amorphous Ga2O3, Ga atom (bonded to 4 O; to 5 O without the defect; 2.29 Å from the defect) at an O vacancy (charge +2; the missing O was bonded to 3 Ga; nearest metals Ga at 2.3 Å, Ga at 2.3 Å, Ga at 2.5 Å, Ga at 3.1 Å and Ga at 3.1 Å); HSE06 on r2SCAN geometries (remark: such values missed their lab check; a learned potential made the glass); quadrupole coupling C_Q of ⁷¹Ga: 31.2 MHz
amorphous Ga-Zn oxide (Ga:Zn = 5:1), Ga atom (bonded to 4 O at 1.82 to 1.96 Å), defect-free, quenched sample 4; HSE06 on r2SCAN geometries (remark: such values missed their lab check; a learned potential made the glass); quadrupole coupling C_Q of ⁷¹Ga: 26.2 MHz
a-In-Ga-O (cation ratio In:Ga = 1:5), Ga atom (with a share of the trapped electrons; neighbours O at 1.93, 1.98, 2.03 and 2.31 Å; nearest metal In at 2.86 Å; 1.43 Å from the defect) at an O vacancy (charge 0; the missing O was bonded to 1 In and 2 Ga; nearest metals Ga at 1.4 Å, In at 1.7 Å, Ga at 2.6 Å, Ga at 3.5 Å and Ga at 3.5 Å); LAK on r2SCAN geometries (remark: such values missed their lab check; a learned potential made the glass; includes a lasting rearrangement of the glass); quadrupole coupling C_Q of ⁷¹Ga: -25.2 MHz; field-gradient asymmetry η: 0.45
a-InGaZnO (In:Ga:Zn = 3:1:2), Ga atom (bonded to 5 O; 3.53 Å from the defect) at interstitial H (charge -1; as a hydroxyl; nearest metals Ga at 2.3 Å, Zn at 2.5 Å, In at 2.6 Å, In at 2.8 Å and Zn at 2.8 Å); r²SCAN (remark: such values missed their lab check; a learned potential made the glass; it may ionize in a larger cell; metals trap two of the electrons, and in HSE06 such forms are almost never as stable as charge +1; the sign means little, as η is near 1); quadrupole coupling C_Q of ⁷¹Ga: -9.7 MHz; field-gradient asymmetry η: 0.94
a-InGaZnO (In:Ga:Zn = 2:3:1), Ga atom (bonded to 4 O; to 5 O without the defect; 2.20 Å from the defect) at an O vacancy (charge +2; the missing O was bonded to 2 In and 2 Ga; nearest metals Ga at 2.2 Å, In at 2.4 Å, In at 2.5 Å, Ga at 3.0 Å and Ga at 3.3 Å); HSE06 on r2SCAN geometries (remark: such values missed their lab check; a learned potential made the glass); quadrupole coupling C_Q of ⁷¹Ga: -14.8 MHz
amorphous Ga-Zn oxide (Ga:Zn = 2:1), Ga atom (bonded to 4 O; 3.61 Å from the defect) at an O vacancy (charge +2; the missing O was bonded to 2 Ga and 1 Zn; nearest metals Zn at 2.6 Å, Zn at 3.0 Å, Ga at 3.1 Å, Ga at 3.2 Å and Ga at 3.6 Å); r²SCAN (remark: such values missed their lab check; a learned potential made the glass; the sign means little, as η is near 1); quadrupole coupling C_Q of ⁷¹Ga: 9.1 MHz; field-gradient asymmetry η: 0.91
a-InGaZnO (In:Ga:Zn = 1:4:1), Ga atom (bonded to 4 O; 3.18 Å from the defect) at an O vacancy (charge 0; the missing O was bonded to 1 In and 2 Ga; nearest metals In at 1.2 Å, Ga at 1.6 Å, Ga at 3.2 Å, Ga at 3.3 Å and Ga at 3.4 Å); LAK on r2SCAN geometries (remark: such values missed their lab check; a learned potential made the glass; includes a lasting rearrangement of the glass); quadrupole coupling C_Q of ⁷¹Ga: -17.5 MHz
amorphous In-Ga oxide (In:Ga = 1:2), Ga atom (bonded to 4 O; 3.37 Å from the defect) at interstitial H (charge -1; as H on metal; nearest metals Ga at 1.5 Å, Ga at 2.8 Å, Ga at 3.0 Å, Ga at 3.3 Å and In at 3.4 Å); r²SCAN (remark: such values missed their lab check; a learned potential made the glass; usually not the lowest form at this charge; the sign means little, as η is near 1); quadrupole coupling C_Q of ⁷¹Ga: 15.7 MHz; field-gradient asymmetry η: 0.92
a-InGaZnO (In:Ga:Zn = 1:3:2), Ga atom (bonded to 4 O; 3.25 Å from the defect) (the 3rd highest in coupling of 3 such) at interstitial H (charge -1; as a hydroxyl; nearest metals Ga at 2.4 Å, Zn at 2.4 Å, In at 2.7 Å, Ga at 3.0 Å and Ga at 3.0 Å); HSE06 on r2SCAN geometries (remark: such values missed their lab check; a learned potential made the glass; metals trap two of the electrons, and in HSE06 such forms are almost never as stable as charge +1; the sign means little, as η is near 1); quadrupole coupling C_Q of ⁷¹Ga: -19.5 MHz
a-InGaZnO (In:Ga:Zn = 3:2:1), Ga atom (bonded to 4 O; 3.53 Å from the defect) at an O vacancy (charge +2; the missing O was bonded to 1 In, 2 Ga and 1 Zn; nearest metals In at 2.3 Å, Ga at 2.3 Å, Ga at 2.4 Å, Zn at 2.9 Å and Ga at 3.0 Å); r²SCAN (remark: such values missed their lab check; a learned potential made the glass); quadrupole coupling C_Q of ⁷¹Ga: 11.7 MHz; field-gradient asymmetry η: 0.89
amorphous Ga-Zn oxide (Ga:Zn = 1:1), Ga atom (bonded to 4 O; 3.98 Å from the defect) at interstitial H (charge +1; as a hydroxyl; nearest metals Zn at 2.4 Å, Ga at 2.4 Å, Zn at 2.4 Å, Ga at 2.6 Å and Zn at 3.0 Å); LAK on r2SCAN geometries (remark: such values missed their lab check; a learned potential made the glass); quadrupole coupling C_Q of ⁷¹Ga: -18.4 MHz